{"formula": "GdAgOS", "sg": "P4/nmm", "xc": "r2SCAN", "remark": "without LO-TO splitting", "highest phonon wavenumber at q = 0 (without LO–TO splitting) [cm⁻¹]": 497}
{"formula": "LaRuCoSi2", "sg": "I-4m2", "xc": "PET-OMat-S (machine-learned potential)", "remark": "without LO-TO splitting", "highest phonon wavenumber at q = 0 (without LO–TO splitting) [cm⁻¹]": 409}
{"formula": "LaAu2ScO4", "sg": "C2/m", "xc": "SevenNet-l3i5 (machine-learned potential)", "remark": "without LO-TO splitting", "highest phonon wavenumber at q = 0 (without LO–TO splitting) [cm⁻¹]": 612}
{"formula": "C8H7NO2", "sg": "P21", "case": "P = 1 GPa", "xc": "rVV10", "remark": "without LO-TO splitting", "highest phonon wavenumber at q = 0 (without LO–TO splitting) [cm⁻¹]": 3300}